Relaxed structures from a DFT study of an O vacancy near the interface of nitrided SiO2 on 4H-SiC(11-20)

They can include metastable forms and reference structures, such as a clean host or a free molecule. Learned potentials proposed many of the starting structures, and made any amorphous part.

A periodic cell (C136H8N24O119Si214, charge +2), relaxed in HSE06:
501
Lattice="10.6618 10.0772 0 -10.6618 10.0772 0 0.2082 1.0451 27.3764" pbc="T T T"
Si -8.028 10.246 0.619
Si 2.626 10.258 0.624
C -7.939 12.207 0.584
C 2.72 12.214 0.591
Si 0.949 2.883 0.659
Si -0.708 5.391 0.692
Si -4.46 7.816 0.728
Si 6.198 7.815 0.724
C -4.357 9.689 0.72
C 6.3 9.689 0.719
Si -2.647 10.483 0.745
Si 8.009 10.482 0.748
Si 0.948 12.963 0.662
Si -0.708 15.469 0.686
Si 4.59 5.284 0.797
Si 0.933 7.849 0.794
Si -4.399 12.929 0.804
Si 6.26 12.931 0.805
Si 4.592 15.364 0.805
Si 0.941 17.919 0.791
N -4.451 4.604 0.92
N 0.874 4.644 0.87
N -6.03 7.037 0.928
N 4.63 7.035 0.924
N -0.649 7.138 0.921
N -9.654 9.603 0.871
N 1.003 9.61 0.879
N -2.814 12.228 0.932
N 7.844 12.228 0.933
N -4.452 14.68 0.915
N 0.873 14.723 0.87
N -0.646 17.215 0.915
C 0.04 2.127 2.149
C -1.726 4.667 2.133
C -7.04 9.656 2.142
C 3.618 9.658 2.142
C -1.727 14.745 2.127
Si 0.077 0.237 2.186
Si -1.752 2.777 2.19
C 3.581 4.639 2.235
Si -3.496 5.282 2.214
Si 1.818 5.272 2.216
C -3.452 7.17 2.167
C 1.878 7.153 2.233
C 7.209 7.17 2.161
Si -7.01 7.75 2.224
Si -1.679 7.798 2.197
Si 3.649 7.751 2.22
C -1.698 9.7 2.17
C 8.964 9.699 2.169
Si -5.284 10.338 2.216
Si 0.074 10.318 2.193
Si 5.375 10.339 2.215
C 0.039 12.206 2.151
Si -7.08 12.819 2.218
Si 3.581 12.822 2.223
Si -1.751 12.855 2.191
C 3.582 14.718 2.241
Si 1.819 15.35 2.219
Si -3.497 15.36 2.209
C 1.88 17.229 2.236
Si -1.678 17.875 2.192
C -5.317 12.22 2.263
C 5.343 12.221 2.264
Si 0.919 2.75 3.732
Si -0.838 5.281 3.732
Si -4.359 7.795 3.742
Si 6.301 7.796 3.737
C -4.372 9.688 3.742
C 6.288 9.688 3.739
Si -7.941 10.293 3.72
Si -2.592 10.324 3.744
Si 2.72 10.294 3.722
Si 8.07 10.324 3.742
C -7.969 12.191 3.74
C 2.692 12.192 3.744
Si 0.918 12.828 3.735
Si -0.838 15.359 3.728
C 0.935 4.642 3.76
C -4.375 4.658 3.773
Si 4.496 5.273 3.77
C -6.139 7.172 3.78
C -0.827 7.182 3.763
C 4.521 7.173 3.776
Si 0.96 7.792 3.765
C -9.721 9.684 3.753
C 0.94 9.685 3.757
C -2.598 12.226 3.763
C 8.064 12.226 3.763
Si -4.389 12.842 3.773
Si 6.273 12.842 3.774
C -4.376 14.735 3.768
C 0.935 14.72 3.761
Si 4.497 15.35 3.776
C -0.827 17.259 3.758
Si 0.961 17.868 3.764
Si 0.062 0.237 5.289
C 0.051 2.13 5.285
Si -1.721 2.759 5.295
C -1.72 4.648 5.28
C 3.606 4.637 5.298
Si -3.494 5.28 5.298
Si 1.829 5.27 5.29
C -3.481 7.174 5.285
C 1.846 7.167 5.297
C 7.18 7.174 5.279
Si -7.037 7.793 5.298
Si -1.708 7.797 5.293
Si 3.623 7.794 5.295
C -7.044 9.682 5.274
C -1.714 9.686 5.287
C 3.617 9.683 5.274
C 8.948 9.686 5.283
Si -5.265 10.312 5.279
Si 0.062 10.314 5.293
Si 5.396 10.314 5.277
C -5.28 12.207 5.297
C 0.051 12.207 5.288
C 5.382 12.208 5.299
Si -7.06 12.824 5.28
Si -1.72 12.836 5.295
Si 3.602 12.824 5.284
C -1.72 14.725 5.277
C 3.606 14.714 5.303
Si 1.831 15.347 5.292
Si -3.494 15.358 5.292
C 1.847 17.244 5.297
Si -1.708 17.875 5.287
Si 0.944 2.753 6.819
C -4.384 4.646 6.834
C 0.945 4.641 6.829
Si -0.827 5.277 6.817
Si 4.5 5.273 6.826
C -6.151 7.168 6.836
C -0.819 7.17 6.828
C 4.51 7.169 6.833
Si -4.376 7.794 6.816
Si 0.955 7.793 6.825
Si 6.284 7.796 6.809
C -9.71 9.681 6.833
C -4.38 9.682 6.82
C 0.951 9.681 6.836
C 6.281 9.684 6.816
Si -7.936 10.312 6.816
Si -2.603 10.315 6.821
Si 2.725 10.313 6.819
Si 8.057 10.317 6.816
C -7.943 12.205 6.827
C -2.611 12.209 6.834
C 2.719 12.205 6.831
C 8.05 12.21 6.834
Si -4.388 12.833 6.824
Si 0.944 12.829 6.822
Si 6.273 12.835 6.826
C -4.385 14.722 6.828
C 0.946 14.718 6.832
Si 4.501 15.349 6.831
Si -0.826 15.354 6.812
C -0.818 17.247 6.822
Si 0.957 17.869 6.823
C 7.179 7.169 8.341
Si -5.269 10.313 8.348
Si 5.391 10.317 8.345
Si -3.491 15.354 8.348
Si -1.708 17.871 8.345
C 0.056 2.127 8.362
Si -1.721 2.754 8.364
C -1.718 4.642 8.359
C 3.61 4.641 8.365
Si -3.492 5.277 8.359
Si 1.835 5.273 8.357
C -3.482 7.169 8.351
C 1.847 7.167 8.359
Si -7.039 7.792 8.364
Si -1.708 7.792 8.355
Si 3.62 7.794 8.361
C -7.045 9.682 8.362
C -1.711 9.681 8.363
C 3.615 9.683 8.365
C 8.95 9.682 8.356
Si 0.064 10.311 8.374
C -5.278 12.207 8.357
C 0.057 12.204 8.366
C 5.384 12.209 8.359
Si -7.053 12.83 8.361
Si -1.718 12.828 8.363
Si 3.609 12.83 8.367
C -1.718 14.717 8.353
C 3.612 14.719 8.37
Si 1.838 15.349 8.361
C 1.849 17.244 8.357
Si 0.063 20.389 8.368
Si 0.937 2.748 9.896
C -4.382 4.646 9.899
C 0.944 4.636 9.897
Si -0.832 5.27 9.892
Si 4.504 5.276 9.887
C -6.142 7.17 9.906
C -0.812 7.164 9.89
C 4.519 7.171 9.9
Si -4.365 7.792 9.881
Si 0.964 7.787 9.89
Si 6.292 7.798 9.864
C -9.707 9.677 9.922
C -4.374 9.681 9.882
C 0.956 9.676 9.928
C 6.284 9.684 9.876
Si -7.932 10.308 9.902
Si -2.597 10.309 9.896
Si 2.73 10.309 9.909
Si 8.06 10.316 9.884
C -7.946 12.204 9.912
C -2.613 12.204 9.908
C 2.718 12.204 9.919
C 8.047 12.208 9.907
Si -4.388 12.83 9.879
Si 0.941 12.822 9.901
Si 6.271 12.835 9.885
C -4.385 14.719 9.887
C 0.946 14.713 9.904
Si -0.827 15.346 9.879
Si 4.506 15.35 9.897
C -0.811 17.241 9.877
Si 0.966 17.865 9.884
C 0.048 2.123 11.436
Si -1.738 2.744 11.449
C -1.731 4.636 11.441
C 3.624 4.645 11.435
Si -3.507 5.279 11.432
Si 1.84 5.261 11.417
C -3.472 7.175 11.414
C 1.864 7.165 11.418
C 7.191 7.176 11.391
Si -7.02 7.789 11.441
Si -1.682 7.789 11.42
Si 3.64 7.793 11.436
C -1.708 9.682 11.443
C 8.948 9.688 11.426
Si -5.254 10.311 11.405
Si 5.404 10.32 11.401
C -5.273 12.213 11.415
C 0.052 12.195 11.442
C 5.387 12.218 11.419
Si -7.06 12.832 11.438
Si -1.729 12.81 11.445
C -1.731 14.708 11.425
C 3.626 14.721 11.441
Si 1.849 15.336 11.427
Si -3.502 15.359 11.401
C 1.862 17.243 11.415
Si -1.687 17.877 11.393
C -7.042 9.688 11.453
C 3.622 9.687 11.459
Si 0.071 10.295 11.476
Si 3.6 12.828 11.457
Si 0.062 20.381 11.463
Si -0.807 5.277 12.941
Si 6.324 7.801 12.928
C 6.302 9.69 12.94
Si -0.789 15.36 12.898
C -0.759 17.245 12.93
Si 0.89 2.714 12.995
C 0.945 4.616 12.969
Si 4.489 5.287 12.974
C -6.104 7.162 13.011
C -0.748 7.161 12.954
C 4.572 7.16 12.992
Si -4.331 7.783 12.965
Si 1.025 7.777 12.977
C -4.356 9.682 12.953
Si -7.948 10.322 12.991
Si -2.574 10.281 13.003
Si 2.73 10.309 13.018
Si 8.073 10.307 12.976
C -7.992 12.211 13.035
C -2.634 12.191 13.028
C 2.676 12.2 13.049
C 8.023 12.203 13.027
Si -4.398 12.829 12.952
Si 0.903 12.777 13.004
Si 6.251 12.844 12.969
C -4.397 14.721 12.989
C 0.941 14.689 12.983
C 6.265 14.732 13.015
Si 4.475 15.357 13
Si 1.01 17.861 12.958
C 0.971 9.663 13.087
C 0.958 19.749 13.075
N -5.427 12.211 14.242
N 5.223 12.213 14.247
N -3.329 17.212 14.224
N 2.005 17.171 14.25
N -0.078 2 14.317
N 3.517 4.619 14.337
N -3.32 7.13 14.261
N 2.06 7.086 14.251
N -1.637 9.568 14.348
N 9.011 9.589 14.314
N -0.079 12.067 14.323
N 3.468 14.696 14.323
Si -3.382 15.459 14.347
Si -3.406 5.375 14.446
Si 1.887 5.362 14.393
Si -1.709 7.803 14.42
Si -5.308 10.44 14.356
Si 5.366 10.454 14.364
Si -6.982 12.955 14.397
Si 1.859 15.443 14.427
Si -1.734 17.925 14.36
Si -1.666 2.76 14.516
C -1.65 4.66 14.524
Si -7.068 7.804 14.465
Si 3.656 7.77 14.492
C 3.687 9.644 14.507
C -7.008 9.676 14.473
Si -1.653 12.827 14.496
Si 3.644 12.941 14.471
C -1.649 14.742 14.466
Si -0.065 20.407 14.545
Si -0.046 10.309 14.564
H -7.524 10.019 15.379
H 3.175 10.004 15.408
O -4.339 10.141 15.606
O 6.385 10.153 15.575
O 0.937 5.133 15.726
O -1.004 7.095 15.735
O -1.068 17.24 15.716
O -4.172 4.934 15.798
H 8.426 12.347 15.79
H -2.235 12.403 15.793
O -3.974 14.989 15.801
O 0.812 15.273 15.773
Si -0.769 15.648 15.788
Si -0.676 5.486 15.89
O 4.357 7.152 15.859
O -6.47 7.298 15.886
O 3.159 12.596 16.009
O -7.455 12.65 16.008
O 0.468 9.884 16.081
O 0.406 19.98 16.086
Si 6.427 9.994 17.147
O 4.173 14.76 17.101
Si -4.383 10.065 17.185
Si 5.757 15.104 17.209
Si -3.548 15.301 17.296
O -1.124 5.027 17.375
Si 4.886 7.397 17.366
Si -6.034 7.544 17.413
Si -7.502 13.251 17.443
Si 3.335 13.421 17.409
O -1.721 15.379 17.363
O 5.287 8.938 17.561
O -5.555 9.068 17.629
O 7.853 9.42 17.578
O 6.206 6.465 17.749
O -2.951 9.591 17.677
Si 0.622 9.895 17.709
O -4.729 11.54 17.741
Si 0.494 20.005 17.714
O -4.822 6.537 17.77
O 6.28 11.414 17.835
O 1.891 13.732 18.044
O 1.794 3.485 18.103
O 0.33 1.392 18.168
O 1.983 9.137 18.181
O -8.721 9.422 18.232
O 0.671 11.439 18.155
O -3.719 13.994 18.188
O 6.413 14.026 18.203
O 3.667 7.108 18.397
O -6.253 13.469 18.362
O 3.393 17.369 18.421
O -0.6 9.242 18.563
O 4.175 12.632 18.555
Si -4.738 12.842 18.645
O -0.583 19.178 18.61
Si 5.788 12.636 18.733
Si 0.924 12.803 18.942
Si -0.854 5.019 18.961
Si 8.524 9.305 19.033
Si -2.132 9.423 19.049
O -0.515 13.597 19.029
Si -1.009 15.112 18.952
Si 0.784 2.605 19.093
Si 2.877 8.273 19.24
O 0.226 16.108 19.195
O 0.45 5.918 19.3
Si -7.955 8.455 19.297
O -0.489 3.504 19.435
O -2.085 5.587 19.835
O 7.835 8.026 19.753
O -2.732 8.15 19.834
O -2.204 15.56 19.934
O 4.045 9.111 19.969
O 8.262 10.587 19.987
O -2.407 10.742 19.963
O -6.792 9.266 20.054
O 6.318 12.446 20.225
O -4.434 12.503 20.165
O -8.923 12.267 20.309
O 1.934 7.678 20.41
O 1.592 12.544 20.373
O 1.705 17.895 20.393
Si 0.709 6.685 20.711
Si 0.552 16.82 20.65
Si -2.193 6.938 20.75
Si -2.327 16.979 20.788
Si -3.536 11.372 20.948
Si 7.18 11.305 20.979
O -0.681 7.397 21.151
O -0.834 17.47 21.18
O -4.585 10.207 21.35
Si -6.152 9.785 21.44
Si 4.514 9.765 21.37
O 6.086 10.185 21.417
O 3.611 11.089 21.473
Si 2.297 11.97 21.706
O -6.966 11.132 21.757
Si -8.358 11.92 21.787
O 0.903 15.713 21.77
O 1.024 5.64 21.901
O -3.135 6.675 22.023
O -3.274 16.758 22.045
O -2.754 12.115 22.139
O 8.018 12.051 22.142
O -6.359 8.627 22.532
O 4.252 8.688 22.543
O -9.511 11.042 22.498
O 1.168 11.092 22.467
O -1.066 14.189 22.641
O -0.986 4.097 22.668
O -8.025 13.237 22.655
O 2.783 13.181 22.661
O 7.01 14.345 22.916
O -3.739 14.363 22.963
Si -2.362 3.291 23.057
Si -2.435 13.4 23.079
Si 0.123 15.214 23.116
Si 0.168 5.139 23.188
Si -3.797 5.846 23.271
Si -3.889 15.937 23.328
O -5.337 6.355 23.508
O 5.242 6.381 23.555
Si -5.719 7.917 23.837
Si 4.893 7.964 23.838
O -0.514 16.427 23.944
O -0.484 6.374 23.966
O -4.272 8.568 24.062
O 6.363 8.571 24.061
Si -9.665 10.847 24.103
Si 0.99 10.894 24.066
O 1.218 14.624 24.122
Si 2.309 3.395 24.229
Si 2.339 13.479 24.187
O 1.195 4.542 24.269
O -0.568 10.804 24.403
O 10.106 10.752 24.448
O 1.85 9.631 24.543
O -8.784 9.591 24.55
O -2.166 12.897 24.592
O 8.536 12.878 24.584
O -2.964 6.02 24.655
O -2.999 16.103 24.673
O -9.023 12.137 24.834
O 1.622 12.179 24.815
O -1.775 8.283 25.047
O -3.119 10.539 25.036
O 7.541 10.535 25.034
O -1.793 18.351 25.021
Si -1.556 6.685 25.119
O -6.668 8.244 25.115
O 3.965 8.288 25.125
O -7.065 13.822 25.114
O 3.579 13.86 25.122
Si -1.572 16.756 25.11
Si 7.414 8.947 25.204
Si -3.233 8.95 25.213
Si -1.803 11.447 25.207
Si 8.865 11.43 25.214
Si -7.821 9.18 25.785
Si 2.806 9.219 25.779
O -1.113 6.149 26.579
O -3.755 8.408 26.633
O 6.908 8.406 26.63
O -7.278 10.495 26.625
O 3.364 10.524 26.622
Si -6.617 14.071 26.646
O -1.109 16.229 26.566
Si 4.038 14.083 26.652
H 0.418 3.618 26.8
O 1.871 8.393 26.804
O -1.503 11.42 26.785
O 9.154 11.413 26.793
H 0.421 13.702 26.798
O 1.893 18.447 26.813
O 4.115 5.619 26.865
O -5.068 13.551 26.851
O 5.586 13.557 26.854
O 4.113 15.707 26.874
H -4.689 11.082 27.208
H 5.97 11.084 27.206

A periodic cell (C136H8N24O119Si214, charge +1, net moment 1 μB), relaxed in HSE06:
501
Lattice="10.6618 10.0772 0 -10.6618 10.0772 0 0.2082 1.0451 27.3764" pbc="T T T"
Si -8.028 10.246 0.616
Si 2.626 10.256 0.623
C -7.939 12.207 0.583
C 2.718 12.214 0.59
Si 0.949 2.883 0.658
Si -0.709 5.39 0.692
Si -4.461 7.815 0.729
Si 6.2 7.816 0.723
C -4.358 9.689 0.72
C 6.301 9.69 0.718
Si -2.649 10.483 0.744
Si 8.011 10.482 0.744
Si 0.947 12.962 0.662
Si -0.71 15.468 0.683
Si 4.589 5.284 0.798
Si 0.933 7.848 0.793
Si -4.401 12.93 0.804
Si 6.259 12.931 0.804
Si 4.591 15.364 0.806
Si 0.941 17.919 0.788
N -4.452 4.603 0.921
N 0.874 4.644 0.87
N -6.03 7.036 0.93
N 4.63 7.035 0.923
N -0.649 7.137 0.922
N -9.654 9.603 0.871
N 1.002 9.609 0.878
N -2.816 12.229 0.933
N 7.843 12.228 0.932
N -4.453 14.68 0.916
N 0.872 14.723 0.87
N -0.646 17.214 0.913
C 0.039 2.127 2.148
C -1.728 4.667 2.133
C -7.042 9.657 2.142
C 3.617 9.659 2.141
C -1.728 14.746 2.127
Si 0.076 0.237 2.186
Si -1.753 2.776 2.19
C 3.58 4.64 2.235
Si -3.497 5.283 2.215
Si 1.817 5.272 2.217
C -3.453 7.17 2.168
C 1.877 7.153 2.233
C 7.209 7.17 2.162
Si -7.012 7.751 2.225
Si -1.68 7.798 2.198
Si 3.649 7.751 2.22
C -1.7 9.701 2.17
C 8.963 9.7 2.168
Si -5.285 10.338 2.216
Si 0.073 10.318 2.192
Si 5.374 10.34 2.215
C 0.037 12.206 2.151
Si -7.082 12.82 2.217
Si 3.58 12.822 2.222
Si -1.753 12.855 2.191
C 3.58 14.718 2.241
Si -3.498 15.361 2.21
Si 1.817 15.35 2.218
C 1.879 17.229 2.234
Si -1.678 17.875 2.191
C -5.318 12.221 2.263
C 5.342 12.221 2.264
Si 0.917 2.75 3.733
Si -0.84 5.282 3.733
Si -4.361 7.796 3.744
Si 6.3 7.797 3.738
C -4.374 9.688 3.742
C 6.287 9.689 3.739
Si -7.942 10.293 3.721
Si -2.593 10.325 3.745
Si 2.718 10.294 3.723
Si 8.069 10.324 3.742
C -7.971 12.192 3.74
C 2.691 12.193 3.743
Si 0.917 12.828 3.736
Si -0.84 15.359 3.729
C 0.934 4.643 3.76
C -4.377 4.659 3.773
Si 4.495 5.273 3.771
C -6.141 7.173 3.781
C -0.829 7.182 3.763
C 4.52 7.174 3.776
Si 0.959 7.792 3.765
C -9.722 9.685 3.752
C 0.938 9.686 3.756
C -2.599 12.227 3.763
C 8.063 12.226 3.762
Si -4.391 12.842 3.774
Si 6.271 12.843 3.775
C -4.377 14.736 3.768
C 0.934 14.72 3.761
Si 4.495 15.35 3.777
C -0.828 17.259 3.757
Si 0.96 17.869 3.764
Si 0.061 0.237 5.29
C 0.049 2.131 5.285
Si -1.723 2.76 5.296
C -1.722 4.649 5.281
C 3.604 4.638 5.297
Si -3.496 5.281 5.299
Si 1.827 5.271 5.292
C -3.483 7.175 5.286
C 1.844 7.168 5.297
C 7.179 7.175 5.279
Si -7.039 7.794 5.301
Si -1.71 7.798 5.295
Si 3.622 7.794 5.296
C -7.046 9.683 5.274
C -1.716 9.687 5.287
C 3.615 9.684 5.274
C 8.947 9.687 5.283
Si -5.267 10.314 5.281
Si 0.06 10.315 5.294
Si 5.394 10.314 5.278
C -5.282 12.208 5.297
C 0.049 12.208 5.287
C 5.38 12.209 5.298
Si -7.063 12.825 5.282
Si -1.723 12.837 5.296
Si 3.6 12.825 5.285
C -1.722 14.726 5.276
C 3.605 14.715 5.303
Si 1.829 15.348 5.294
Si -3.496 15.359 5.293
C 1.845 17.245 5.297
Si -1.71 17.875 5.288
Si 0.941 2.754 6.821
C -4.386 4.647 6.834
C 0.942 4.642 6.829
Si -0.83 5.278 6.819
Si 4.498 5.273 6.826
C -6.154 7.17 6.838
C -0.822 7.171 6.828
C 4.507 7.17 6.832
Si -4.378 7.795 6.819
Si 0.953 7.793 6.827
Si 6.282 7.797 6.81
C -9.712 9.682 6.833
C -4.382 9.684 6.82
C 0.949 9.682 6.836
C 6.279 9.685 6.816
Si -7.938 10.313 6.819
Si -2.606 10.316 6.823
Si 2.723 10.314 6.82
Si 8.056 10.318 6.818
C -7.945 12.206 6.828
C -2.614 12.211 6.834
C 2.717 12.207 6.83
C 8.048 12.212 6.834
Si -4.391 12.834 6.826
Si 0.942 12.831 6.824
Si 6.271 12.836 6.828
C -4.387 14.723 6.827
C 0.944 14.719 6.832
Si -0.828 15.355 6.814
Si 4.499 15.351 6.834
C -0.821 17.248 6.822
Si 0.955 17.871 6.825
C 7.177 7.171 8.34
Si 5.388 10.318 8.347
Si -1.71 17.872 8.347
C 0.053 2.129 8.362
Si -1.723 2.755 8.367
C -1.721 4.644 8.36
C 3.607 4.643 8.362
Si -3.495 5.278 8.362
Si 1.832 5.274 8.359
C -3.486 7.171 8.352
C 1.844 7.168 8.359
Si -7.042 7.794 8.369
Si -1.711 7.793 8.358
Si 3.617 7.795 8.362
C -7.048 9.684 8.364
C -1.714 9.682 8.363
C 3.612 9.685 8.364
C 8.948 9.683 8.356
Si -5.272 10.315 8.352
Si 0.061 10.312 8.375
C -5.281 12.208 8.356
C 0.054 12.206 8.365
C 5.381 12.211 8.358
Si -7.056 12.831 8.366
Si -1.722 12.83 8.365
Si 3.606 12.832 8.369
C -1.72 14.719 8.353
C 3.609 14.72 8.371
Si -3.494 15.355 8.351
Si 1.835 15.351 8.364
C 1.846 17.245 8.359
Si 0.061 20.391 8.371
Si 0.935 2.749 9.9
C -4.386 4.647 9.899
C 0.941 4.638 9.896
Si -0.835 5.271 9.896
Si 4.5 5.276 9.887
C -6.146 7.172 9.909
C -0.816 7.165 9.89
C 4.516 7.173 9.897
Si -4.369 7.795 9.885
Si 0.961 7.788 9.893
Si 6.29 7.799 9.866
C -9.71 9.679 9.923
C -4.378 9.683 9.883
C 0.952 9.678 9.927
C 6.282 9.686 9.876
Si -7.934 10.311 9.908
Si -2.601 10.311 9.899
Si 2.726 10.311 9.91
Si 8.058 10.318 9.887
C -7.948 12.206 9.916
C -2.616 12.206 9.907
C 2.715 12.206 9.918
C 8.045 12.21 9.907
Si -4.393 12.832 9.883
Si 0.938 12.824 9.903
Si 6.268 12.837 9.887
C -4.387 14.721 9.886
C 0.943 14.715 9.904
Si -0.831 15.348 9.882
Si 4.502 15.352 9.901
C -0.813 17.242 9.878
Si 0.964 17.867 9.889
C 0.046 2.125 11.438
C -1.735 4.638 11.442
C 3.622 4.648 11.425
Si -3.51 5.282 11.434
Si 1.838 5.261 11.421
C -3.477 7.177 11.415
C 1.86 7.167 11.416
C 7.189 7.178 11.39
Si -7.024 7.794 11.448
Si -1.686 7.791 11.424
Si 3.637 7.793 11.437
C -1.712 9.684 11.442
C 8.945 9.69 11.427
Si -5.258 10.315 11.411
Si 5.4 10.322 11.403
C -5.278 12.216 11.414
C 0.048 12.197 11.441
C 5.383 12.22 11.418
Si -1.735 12.812 11.448
C -1.734 14.71 11.424
C 3.622 14.724 11.443
Si 1.845 15.338 11.432
Si -3.506 15.359 11.405
C 1.858 17.245 11.417
Si -1.69 17.878 11.397
Si -1.739 2.745 11.454
C -7.046 9.691 11.457
C 3.618 9.689 11.457
Si 0.067 10.297 11.478
Si -7.067 12.833 11.454
Si 3.596 12.83 11.459
Si 0.061 20.384 11.469
Si -0.808 5.278 12.946
Si 6.319 7.801 12.928
C 6.299 9.692 12.94
Si -0.795 15.361 12.903
C -0.763 17.246 12.933
Si 0.896 2.716 13.003
C 0.942 4.619 12.968
Si 4.481 5.285 12.971
C -6.11 7.166 13.017
C -0.752 7.164 12.955
C 4.569 7.162 12.986
Si -4.337 7.788 12.97
Si 1.022 7.778 12.979
C -4.361 9.685 12.956
Si -7.95 10.334 13.002
Si -2.581 10.284 13.005
Si 2.726 10.311 13.017
Si 8.07 10.309 12.98
C -7.988 12.219 13.048
C -2.639 12.193 13.026
C 2.671 12.202 13.048
C 8.018 12.205 13.027
Si -4.41 12.829 12.959
Si 0.897 12.779 13.006
Si 6.247 12.846 12.969
C -4.401 14.723 12.985
C 0.935 14.691 12.985
C 6.259 14.734 13.012
Si 4.469 15.361 13.004
Si 1.006 17.866 12.964
C 0.967 9.665 13.084
C 0.955 19.751 13.075
N 2.056 7.094 14.246
N -5.429 12.211 14.239
N 5.218 12.215 14.245
N -3.334 17.212 14.222
N -0.087 2 14.312
N 3.513 4.63 14.306
N -3.326 7.129 14.26
N -1.641 9.569 14.345
N 9.006 9.589 14.313
N -0.084 12.068 14.321
N 3.461 14.697 14.325
N 2.001 17.173 14.253
Si -3.41 5.374 14.445
Si 1.893 5.364 14.398
Si -1.715 7.804 14.424
Si -5.312 10.449 14.368
Si 5.362 10.455 14.366
Si 1.851 15.447 14.432
Si -3.391 15.458 14.35
Si -1.74 17.925 14.366
Si -1.668 2.763 14.519
C -1.656 4.662 14.526
Si -7.073 7.813 14.478
Si 3.652 7.771 14.488
C 3.683 9.647 14.502
C -7.012 9.68 14.479
Si -1.661 12.828 14.497
Si 3.639 12.943 14.472
Si -6.997 12.957 14.471
C -1.656 14.741 14.466
Si -0.051 10.31 14.563
Si -0.066 20.409 14.552
H -7.519 10.04 15.384
H 3.17 10.004 15.404
O -4.339 10.12 15.605
O 6.377 10.156 15.577
O 0.922 5.151 15.71
O -1.016 7.1 15.738
O -1.079 17.235 15.719
O -4.185 4.92 15.787
H 8.417 12.348 15.788
H -2.24 12.399 15.791
O -3.982 14.981 15.799
O 0.8 15.271 15.774
Si -0.785 15.642 15.8
Si -0.681 5.49 15.897
O 4.354 7.166 15.852
O -6.476 7.303 15.898
O 3.154 12.596 16.009
O -7.445 12.68 16.03
O 0.468 9.883 16.076
O 0.401 19.969 16.078
Si 6.421 9.983 17.15
O 4.169 14.757 17.103
Si -4.355 10.059 17.189
Si 5.756 15.099 17.204
Si 3.235 3.646 17.319
Si -3.59 15.274 17.306
O -1.128 5.034 17.381
Si 4.872 7.386 17.365
Si -6.017 7.549 17.422
Si 3.331 13.419 17.411
O -1.729 15.36 17.362
O 5.281 8.93 17.561
O -5.535 9.068 17.643
O 7.851 9.414 17.573
O 6.199 6.468 17.744
O -2.928 9.524 17.651
Si 0.62 9.891 17.706
Si 0.52 20.022 17.709
O -4.807 6.531 17.757
O 6.274 11.402 17.842
O -4.599 11.529 17.758
O 1.886 13.725 18.045
O 1.821 3.557 18.077
O 0.65 11.439 18.147
O 0.386 1.4 18.152
O 1.993 9.158 18.179
O -8.719 9.366 18.209
O -3.757 13.99 18.211
O 6.409 14.017 18.196
O 3.66 7.122 18.407
O -6.302 13.333 18.446
O 3.428 17.353 18.445
O -0.585 9.218 18.563
O 4.171 12.628 18.555
O -0.574 19.202 18.605
Si 5.786 12.63 18.732
Si -4.797 12.822 18.664
Si 0.916 12.795 18.939
Si -1.021 15.105 18.946
Si 0.897 2.643 19.025
Si -0.814 4.99 18.963
Si 8.535 9.314 19.024
Si -2.127 9.382 19.035
O -0.518 13.592 19.043
Si 2.876 8.287 19.242
O 0.217 16.101 19.188
O 0.454 5.946 19.293
Si -7.947 8.444 19.296
O -0.422 3.49 19.424
O 7.851 8.033 19.753
O -2.723 8.102 19.813
O -2.052 5.54 19.858
O -2.206 15.559 19.937
O 4.043 9.13 19.972
O 8.255 10.591 19.979
O -2.399 10.692 19.961
O -6.804 9.269 20.064
O 6.31 12.445 20.228
O -4.408 12.484 20.179
O -8.881 12.264 20.292
O 1.928 7.706 20.418
O 1.596 12.522 20.365
O 1.715 17.873 20.393
Si 0.554 16.808 20.641
Si 0.712 6.695 20.706
Si -2.18 6.905 20.744
Si -2.321 16.98 20.783
Si -3.526 11.347 20.934
Si 7.182 11.307 20.975
O -0.682 7.392 21.165
O -0.826 17.46 21.184
Si -6.145 9.782 21.442
Si 4.52 9.766 21.375
O -4.573 10.179 21.352
O 6.091 10.187 21.427
O 3.619 11.091 21.503
Si 2.296 11.966 21.705
O -6.947 11.125 21.793
Si -8.335 11.927 21.76
O 0.904 15.697 21.762
O 1.035 5.65 21.899
O -3.133 6.658 22.018
O -3.269 16.759 22.045
O -2.735 12.083 22.137
O 8.022 12.051 22.139
O -6.354 8.614 22.532
O 4.259 8.68 22.541
O -9.495 11.056 22.489
O 1.165 11.09 22.47
O -8.007 13.241 22.647
O -1.059 14.17 22.635
O -0.983 4.105 22.672
O 2.772 13.185 22.657
O 7.011 14.335 22.926
O -3.728 14.353 22.95
Si -2.353 3.29 23.053
Si -2.432 13.378 23.062
Si 0.122 15.203 23.106
Si 0.179 5.143 23.18
Si -3.792 5.838 23.269
Si -3.883 15.925 23.316
O -5.331 6.347 23.515
O 5.25 6.374 23.553
Si -5.715 7.911 23.834
Si 4.898 7.955 23.835
O -0.518 16.414 23.937
O -0.469 6.374 23.972
O -4.267 8.558 24.066
O 6.363 8.568 24.067
Si -9.648 10.854 24.087
Si 0.991 10.891 24.066
O 1.213 14.621 24.125
Si 2.321 3.394 24.214
Si 2.335 13.479 24.184
O 1.204 4.54 24.262
O 10.125 10.749 24.449
O -0.564 10.797 24.412
O -8.773 9.593 24.544
O 1.853 9.629 24.543
O -2.167 12.89 24.585
O 8.548 12.873 24.581
O -2.956 6.015 24.653
O -3.001 16.093 24.67
O -9.009 12.139 24.832
O 1.626 12.176 24.816
O -3.118 10.532 25.043
O 7.556 10.529 25.03
O -1.79 18.34 25.018
Si -1.549 6.68 25.116
O -6.662 8.24 25.119
O -1.77 8.279 25.054
O 3.966 8.28 25.123
O -7.06 13.826 25.111
O 3.576 13.86 25.121
Si -1.573 16.744 25.102
Si -3.23 8.943 25.215
Si 7.421 8.943 25.202
Si -1.804 11.444 25.205
Si 8.88 11.426 25.208
Si -7.817 9.179 25.779
Si 2.809 9.213 25.776
O -1.113 6.146 26.581
O -3.752 8.404 26.638
O 6.915 8.408 26.632
O -7.275 10.493 26.627
O 3.366 10.519 26.622
Si -6.618 14.072 26.642
Si 4.036 14.083 26.65
O -1.109 16.225 26.564
H 0.417 3.619 26.799
O 1.872 8.391 26.805
O -1.505 11.424 26.785
O 9.157 11.412 26.791
H 0.419 13.701 26.798
O 1.894 18.45 26.809
O 4.114 5.62 26.866
O -5.069 13.552 26.852
O 5.584 13.557 26.854
O 4.111 15.706 26.875
H -4.69 11.08 27.207
H 5.97 11.083 27.205
